DFT results

Formula & Space group & System & Theory & Remark & Result \\
\hline
diamond cubic Si & Fd-3m & Al on Si's site next to N on Si's site, in its lowest form at each charge & DD-r2SCAN & - & lowest principal value of the elastic dipole (positive if it expands the crystal) (charge -1, Fermi level at the valence band top) -14.3 eV; middle principal value of the elastic dipole (positive if it expands the crystal) (charge -1, Fermi level at the valence band top) -13.4 eV; highest principal value of the elastic dipole (positive if it expands the crystal) (charge -1, Fermi level at the valence band top) 1.6 eV \\
amorphous Al₂O₃ with 7.2 OH per 100 Å² of surface & - & reaction SiMe2(nBu)(NMe2) → SiMe2(nBu)* + NMe2* (SiMe2(nBu)(NMe2) = butyl(dimethylamino)dimethylsilane), 2.22 nm² supercell, gas pressure 10 Pa & transition-state theory on r2SCAN+rVV10 & this method missed its lab check on sticking probabilities; one patch of a glass that a learned potential made; the slab has a lower form; with estimated vibrations & log10 of the prefactor of the reaction from the adsorbed state in s⁻¹ (250 °C) 12.2; log10 of the rate constant of the reaction from the adsorbed state in s⁻¹ (250 °C) -2.9 \\
orthorhombic (Pca2_1) Hf₀.₅Zr₀.₅O₂(111) ferroelectric capacitor with Ru(0001) electrodes at zero bias & - & 6 cation planes thick, ordered alloy, hcp Ru strained to fit the film, abrupt single-domain model, polarization counted from cubic fluorite, with 1/2 O added and 1/2 H added for each outermost cation at its top interface & LDA on r2SCAN+rVV10 geometries & not checked against measurements & difference between the polarities in the two interfaces' mean electron barrier (polarized up minus down) 0.10 eV; energy difference between the polarities (polarized up minus down) -0.51 J/m² \\
NF₃ adsorbed on a bare NiSi(010) slab, Pnma convention with the shortest lattice constant along b & - & coverage 0.89 per nm², reacted: split into N (on Ni and Si) and 3 × F (on Si), 3 F-N bonds opened & rev-vdW-DF2 & not checked against measurements; the thin slab distorts; the surface is metastable, as it has a lower form; other products may be lower & reactive adsorption energy from the gas (negative if exothermic) -11.41 eV \\
splitting of a free CFCl₃ molecule into neutral CFCl₂ and Cl fragments & - & - & PBE0-D3(BJ)//ωB97X-D3(BJ) & not checked against measurements & bond dissociation energy at 0 K 3.09 eV \\
gaseous La(NH2)3 & - & name: triamidolanthanum & ωB97X-D3(BJ) & - & Hirshfeld charge on the La atom 0.98 e; Hirshfeld charge on each amido ligand -0.33 e \\
amorphous InGaZnO4 of low density (5.24 g/cm³) & - & In atom (bonded to 6 O; 3.76 Å from the defect) at interstitial H (charge -1; as H on metal; nearest metals In at 1.8 Å, In at 1.9 Å, Zn at 2.8 Å, Zn at 3.0 Å and Zn at 3.3 Å) & DFT-r2SCAN & such values missed their lab check, which had only other elements; a learned potential made the glass; usually not the lowest form at this charge; includes a lasting rearrangement of the glass; the sign means little, as η is near 1 & quadrupole coupling C_Q of ¹¹⁵In -121 MHz; field-gradient asymmetry η 0.96 \\
clean W(110) surface & - & reaction Hf(OtBu)4 → Hf(OtBu)3* + OtBu* (Hf(OtBu)4 = tetrakis(tert-butoxo)hafnium) at a full inhibitor layer of acetylacetone (enol) (bound by Hacac → C5H7O2* + ½ H2; 2.7 per nm²), supercell area of 1.48 nm² & rev-vdW-DF2//r2SCAN+rVV10 & not checked against measurements; from a constrained structure, not a true saddle; the inhibitors move aside, over an unknown barrier & transition-state energy (relative to the separated reactants) 4.26 eV; activation barrier (from the adsorbed state) 4.97 eV; shift of the transition-state energy by the inhibitor (inhibited less uninhibited surface, each at its best site) 6.49 eV \\
bare Ru(0001) & - & reaction HfCp(NMe2)3 → C11H22HfN3* + H* (by C-H scission; HfCp(NMe2)3 = (cyclopentadienyl)tris(dimethylamido)hafnium) at a full inhibitor layer of methanethiol (bound by MeSH → CH3S* + ½ H2; 6.3 per nm²), 1.57 nm² cell, gas at 10 Pa & transition-state theory on r2SCAN+rVV10 & not checked against measurements; a product has no bond to the surface, and might desorb; an unconfirmed saddle; the inhibitors move aside, over an unknown barrier; with estimated vibrations & log10 of the reverse rate constant in s⁻¹ (250 °C) 10.2 \\
pristine AlN(101̄0) & - & surface Al atom (bonded to 3 N, and to O of the adsorbate; level with the adsorbate-free surface's top heavy atom) beside intact adsorbed acetic acid, adsorbed at an areal density of 1.08/nm² & r2SCAN+rVV10 & at best metastable, as a reacted form is lower & shortest bond length Al-N 1.87 Å; longest bond length Al-N 1.93 Å; bond length Al-O (to the adsorbate) 1.76 Å \\
beta-Si3N4 & P63/m & Os on Si's site, net spin 0 μB at charge 0 and 1 μB at charge -1 & DFT-HSE06 & such values missed their lab check & relaxation energy (charge 0, from the geometry of charge -1) 0.83 eV; Huang Rhys factor (charge 0, from the geometry of charge -1) 20; effective phonon energy (charge 0, along the 0/-1 configuration coordinate) 35 meV; relaxation energy (charge -1, from the geometry of charge 0) 0.81 eV; Huang Rhys factor (charge -1, from the geometry of charge 0) 19; effective phonon energy (charge -1, along the 0/-1 configuration coordinate) 34 meV \\
the gas-phase reaction LiEt → LiH + C2H4 & - & - & CCSD(T)//PBE0-D3(BJ) & not checked against measurements; the saddle lies below the separated products & activation enthalpy at 298 K (one step) 77.0 kJ/mol \\
pristine TiN(100) & - & surface Ti atom (bonded to 5 N, and to F of the adsorbate; 0.1 Å above the adsorbate-free surface's top heavy atom; one of 2 alike) beside reacted XeF2 (split into Xe (on Ti) and 2 × F (on Ti)), adsorbed at an areal density of 0.86/nm² & r2SCAN ΔSCF on r2SCAN+rVV10 geometries & its lab check passed, but had no case like this; other products may be lower & core-level Ti 2p3/2 binding-energy shift (relative to the substrate's own line) 0.92 eV; initial-state part of the Ti 2p3/2 shift (relative to the substrate's own line) 0.88 eV; final-state (screening) part of the Ti 2p3/2 shift (relative to the substrate's own line) 0.04 eV \\
zinc-blende InAs & F-43m & N on As's site, neutral, 1e20 defects/cm³ & HSE06 (partly with r2SCAN force constants) + T-matrix and Boltzmann transport & the same calculation in r2SCAN missed its lab check & mean phonon-defect scattering rate (0.5 THz) 0.026 ns⁻¹; mean phonon-defect scattering rate (1 THz) 0.90 ns⁻¹; mean phonon-defect scattering rate (1.5 THz) 14 ns⁻¹; mean phonon-defect scattering rate (2 THz) 71 ns⁻¹ \\
hydroxylated monoclinic HfO₂(1̄11) with 2.3 terminal and 2.3 bridging OH/nm² & - & reaction (O)2Hf(C5H5)(NMe2)* + H2O → (O)2Hf(C5H5)(OH)* + HNMe2 (co-reactant's ligand exchange; following O-H* + HfCp(NMe2)3 → O-Hf(C5H5)(NMe2)2* + HNMe2 and then O-H* + O-Hf(C5H5)(NMe2)2* → (O)2Hf(C5H5)(NMe2)* + HNMe2; the grafted Hf is bonded to three O of the surface), surface supercell of 1.31 nm² & RPBE//r2SCAN+rVV10 & r2SCAN+rVV10 missed its lab check on barriers; the barrier may be largely the molecule's release from another site & activation barrier (from the adsorbed state) 0.58 eV; transition-state energy (relative to the separated reactants) 0.02 eV; reverse barrier (from the adsorbed products) 1.44 eV; overall barrier (largest rise from any state to a later one, desorption included) 0.58 eV \\
gas-phase abstraction from Ti(CH₃)Cl₃ by atomic hydrogen to form Ti(CH₃)Cl₂ and HCl & - & - & PW6B95-D3(BJ)//ωB97X-D3(BJ) & the same calculation in ωB97M-V missed its lab check on activation energies; a far lower saddle may exist & activation enthalpy at 298 K (from separated reactants, doublet path) 1.0 kJ/mol \\
SiO2 on the polar faces of Al0.25Ga0.75N & - & N atom (bonded to 2 Al at 1.85 to 1.87 Å and 2 Ga at 1.91 to 1.98 Å; 0.9 Å into the Al0.25Ga0.75N from the interface at the N face (000-1) of Al0.25Ga0.75N) in a stack & HSE06 ΔSCF & atoms' shifts narrowly missed their lab check; one small model of the interface & core-level N 1s binding-energy shift (relative to the mean line inside the Al0.25Ga0.75N) -0.23 eV \\
3.12 cat.% Ca-doped tetragonal Hf₀.₅Zr₀.₅O₂ (P42/nmc) with 1.56% compensating plus 3.12% uncompensated vacancies on the O sites & - & σ = 0, single SQS configuration, Zr₁₆Hf₁₅CaO₆₁ & DFT (LDA) & the same calculation in r2SCAN+rVV10 missed its lab check; functionals disagree widely & mean static permittivity (at fixed strain) 48.4; lowest principal static permittivity (at fixed strain) 21.7; middle principal static permittivity (at fixed strain) 46.2; highest principal static permittivity (at fixed strain) 77.2 \\
3C-SiC & - & substitutional rhenium on the carbon site, atoms exchanged with reservoirs of the pure elements & rev-vdW-DF2 with HSE06 band edges & not converged with the cell's size; not checked against measurements & formation energy with Fermi level in mid gap 7.42 eV; most stable charge with Fermi level in mid gap 1 e \\
TiCuSi & Pnma & r2SCAN structure, axes b < a < c & r2SCAN + Boltzmann transport with a constant mean free path & this method missed its lab check & ordinary weak-field Hall coefficient at 295 K (negative if electron-like) (field along a) 1.73 ×10⁻¹⁰ m³/C; ordinary weak-field Hall coefficient at 295 K (negative if electron-like) (field along b) 5.38 ×10⁻¹⁰ m³/C; ordinary weak-field Hall coefficient at 295 K (negative if electron-like) (field along c) 1.23 ×10⁻¹⁰ m³/C; ordinary weak-field Hall coefficient at 295 K (negative if electron-like) (averaged over directions) 2.78 ×10⁻¹⁰ m³/C \\
LiH⁻ production from (LiH)2(g) by electron attachment with loss of neutral LiH & - & - & CCSD(T)//ωB97X-D3(BJ) & not checked against measurements & thermochemical threshold energy at 0 K 1.69 eV \\
gas-phase dissociation Zn(iBu) → Zn + iBu & - & - & r2SCAN-D4//ωB97X-D3(BJ) & not checked against measurements & bond dissociation energy at 0 K 0.58 eV \\
splitting of an adsorbed CCCC molecule into 2 C2 adspecies on Mo(321) & - & - & r2SCAN+rVV10//rev-vdW-DF2 & the same calculation in rev-vdW-DF2 missed its lab check & activation barrier from the adsorbed reactant 0.21 eV \\
In-Ga-O in the amorphous phase (In:Ga at. ratio 1:5) & - & O atom (neighbours Ga at 1.84 Å (which has 5 O), Ga at 1.86 Å (4 O), Ga at 2.06 Å (5 O); 2.51 Å from the defect) at interstitial H (charge -1; as H on metal; nearest metals Ga at 1.6 Å, Ga at 2.6 Å, Ga at 3.1 Å, Ga at 3.2 Å and Ga at 3.3 Å) & LAK on r2SCAN geometries & such values missed their lab check; a learned potential made the glass; usually not the lowest form at this charge & quadrupole coupling C_Q of ¹⁷O 6.26 MHz; field-gradient asymmetry η 0.59 \\
amorphous SiO₂ with 4.1 OH per 100 Å² of surface & - & reaction O-H* + Si2Cl6 → O-Si(SiCl3)Cl2* + HCl at a full inhibitor layer of (dimethylamino)trimethylsilane (bound by SiMe3(NMe2) + H* → SiC3H9* + C2H7N; 2.8 per nm²), 1.45 nm² supercell, gas pressure 10 Pa & transition-state theory on rev-vdW-DF2//r2SCAN+rVV10 & not checked against measurements; one patch of a glass that a learned potential made; the slab has a lower form; with estimated vibrations & log10 of the net rate per site in s⁻¹, ignoring competing reactions (250 °C) -22.7; log10 of the net rate per site in s⁻¹, ignoring competing reactions (400 °C) -18.0; log10 of the net rate per site in s⁻¹, ignoring competing reactions (550 °C) -15.0 \\
16-formula-unit anatase TiO₂ cell containing 1 Ca_Ti and 2 F_O & - & most stable ordering identified (P4̄m2), optimized at zero stress, undistorted anatase axes labeled so that a ≤ b & PBEsol on r2SCAN+rVV10 geometries & this method missed its lab check & optical permittivity along a 6.19; optical permittivity along b 6.19; optical permittivity along c 5.84 \\
tetragonal (P42/nmc) phase of HfO₂ with cation-site Al on 12.5% of cation sites and anion-site F on 6.25% of anion sites & - & σ = 0, single SQS configuration, Hf₂₈Al₄O₆₀F₄ & DFT-HSE06 & the same calculation in r2SCAN+rVV10 missed its lab check; the tetragonal cell is distorted, and is tetragonal only on average; the cell is held, and may deform if free; functionals disagree widely & mean static permittivity (at fixed strain) 27.7; lowest principal static permittivity (at fixed strain) 17.9; middle principal static permittivity (at fixed strain) 30.1; highest principal static permittivity (at fixed strain) 35.1 \\
zinc-blende GeSi & F-43m & interstitial As & DD-RSH-CAM & - & distance from the As atom to its nearest neighbour, Ge (charge +1) 2.43 Å; distance from the As atom to its nearest neighbour, Ge (charge 0) 2.34 Å; distance from the As atom to its nearest neighbour, Si (charge -1) 2.22 Å \\
parallel-plate capacitor of wurtzite-type Al₀.₆₇Sc₀.₃₃N(0001) with both Pt(111) plates grounded & - & 8 cation planes thick, ordered alloy with zigzag chains of the rarer cation, fcc Pt strained to fit the film, abrupt single-domain model, with 1/3 N added for each outermost cation at its top interface, polarized toward the top interface, planes counted from the interface that the polarization points away from & r2SCAN+rVV10 & not checked against measurements & mean cation Bader charge in cation plane 7 2.23 e; mean cation Bader charge in cation plane 8 2.20 e \\
product complex of the gas-phase protolysis CoCp2 + CH3OH → Co(CH3O)Cp + CpH & - & doublet state & ωB97X-D3(BJ) & - & H-C distance (bond that the reaction forms) 1.10 Å; H-C Mayer bond order (bond that the reaction forms) 0.92 \\
Nb on Mo's site in free-standing monolayer 2H-MoTe2 & - & - & rev-vdW-DF2 & a lower bound, as the guest's own compounds aren't counted; not checked against measurements & formation energy when neutral (Mo-rich, with Nb from bcc Nb) -0.42 eV; formation energy when neutral (Te-rich, with Nb from bcc Nb) -0.95 eV \\
freestanding ZrO₂ membrane with (001) faces and 6 cation layers, derived from the polar oIII polymorph (Pca2_1) & - & [001] polar axis, two-sided HF adsorption, 1 per side per 27 Å² cell, sides defined by the as-cut polarization & HSE06 on r2SCAN+rVV10 geometries & not checked against measurements; the film left that phase as it relaxed, and what it became depends on the search; rough, as the bare film leaves this phase & energy change from the bare film (per HF taken up, negative if favorable) -2.465 eV \\